Calculated properties

- amorphous SiO2 with a surface OH density of 4.1 nm⁻², band of the antisymmetric C-H stretch of CH3 bonded to Si (4 modes per cell) at the reacting site before the step O-H* + O-SiMe2(NMe2)* → (O)2SiMe2* + HNMe2 (earlier: SiMe2(NMe2)2 binds at O-H and loses NMe2 as HNMe2), supercell cross-section 1.5 nm²: r2SCAN+rVV10 (remark: such values missed their lab check in r2SCAN+rVV10; one small patch, and a learned potential made the glass) harmonic wave number of the lowest-energy mode in the band 3090 cm-1, harmonic vibrational frequency of the band's highest mode 3103 cm-1